formula & symmetry & system & theory & density of states within about 0.4 eV of the Fermi energy [states/eV per atom] \\
\hline
Cr$_3$As & Pm-3n, #223 & neutral Cr on the As site (Cr$_{As}$), calculated in a cell of 32 atoms & HSE06 & 0.562 \\